Simulation summary

PBEsol run on Be2HgSe3 [Cc] finished: reciprocal of the direction-averaged inverse hole effective mass = 0.358 m_0
r²SCAN run on CaSn2O5 [C2/c] finished: reciprocal of the direction-averaged inverse hole effective mass = 2.235 m_0
r2SCAN+D4+SOC run on C₂H₁₂Tl₂N₂ [P2₁/c] finished: reciprocal of the direction-averaged inverse hole effective mass = 1.959 m_0
PBEsol run on β-quartz-type aluminum orthophosphate, +2% biaxial strain in the (0001) plane, other dimensions held (remark: doubtful) finished: reciprocal of the direction-averaged inverse hole effective mass = 2.922 m_0